| Crystal | System | Functional | F_restore on the departing fragment, t = 167.8 fs [eV/Å] | F_restore on the departing fragment, t = 215.8 fs [eV/Å] | F_restore on the departing fragment, t = 253.3 fs [eV/Å] | F_restore on the departing fragment, t = 292.3 fs [eV/Å] |
|---|---|---|---|---|---|---|
| hydroxylated monoclinic HfO2(-111), with 2.3 terminal OH and 2.3 bridging OH per nm², then modified (OH replaced by Cl: 3.1 per nm²) | recoil ejection of Hf from the surface, kick along the outward normal to the Hf atom, which has 5 Hf-O and 2 Hf-Cl bonds to the surface and lies 1.83 Å below the highest atom, 1.31 nm² cell at 0 K, one trajectory after a recoil of 20.13 eV, the departing fragment being the kicked atoms with any ligands that hung on them, less any that have broken away | r²SCAN molecular dynamics | -3.05 | 0.28 | 2.33 | 2.95 |